optB88-vdW//r2SCAN+rVV10 run on NH2/NH-terminated amorphous Si3N4 (4.3 NH2/nm², 4.3 NH/nm²), reaction PH2(tBu) → C4H10P* + H* (by P-H scission, with the H going to the surface's N, opening one of the surface's Si-N bonds; PH2(tBu) = (tert-butyl)phosphine), 1.16 nm² cell (remark: r2SCAN+rVV10 missed its lab check on barriers; its edge-sharing tetrahedra may be unusually reactive; one patch of a glass that a learned potential made; the slab has a lower form) finished: surface reaction barrier starting from the adsorbed state = 1.74 eV, apparent activation energy relative to the separated reactants = 1.10 eV